## AuS (C2/m)
r2SCAN+rVV10 shifted to the HSE06 gap results
theoretical E_onset − E_g: 1.33 eV
energy at which direct absorption first reaches 10 per micrometre: 2.20 eV
coefficient of direct absorption for 589 nm light: 5.6 per μm
ideal solar cell efficiency for a 0.5 μm thick absorber with direct absorption only: 4.5 %